the intermediate in the aqueous cleavage of the In-Sb bond of In(OH)2(H2O)-SbH2 (a cluster model of InSb) by water, 3 further explicit waters, in pure water, hydrolysis; at this point: with the bond whole and no new group other than water on the metal
functional: ωB97M-V/SMD//B3LYP-D4
Wiberg bond order between the central In and the leaving Sb: 0.42
IAO partial charge of the central In: 1.47 e
net atomic charge of the leaving Sb from IAO population analysis: 0.51 e